DFT results

1. α-cristobalite SiO2(101) with 4.9 single silanols per nm², reaction B-O-H* + SiCl4 → B-O-SiCl3* + HCl (next cycle's ligand exchange; following O-H* + BCl3 → O-BCl2* + HCl and then O-BCl2* + H2O → O-BCl(OH)* + HCl and then O-BCl(OH)* + H2O → O-B(OH)2* + HCl; the grafted B is bonded to one O of the surface), 1.63 nm² cell: transition-state theory on HSE06-D3(BJ)//r2SCAN+rVV10 (remark: r2SCAN+rVV10 missed its lab check on barriers) log10(r/s⁻¹) per free site from the gas at 1 Torr and 100 °C -8.1, log10(r/s⁻¹) per free site from the gas at 1 Torr and 200 °C -6.2, log10(r/s⁻¹) per free site from the gas at 1 Torr and 300 °C -5.0, log10(r/s⁻¹) per free site from the gas at 1 Torr and 400 °C -4.0, log10 of the rate constant (s⁻¹) for reaction from the adsorbed state at 100 °C -3.5, log10 of the rate constant (s⁻¹) for reaction from the adsorbed state at 200 °C -0.4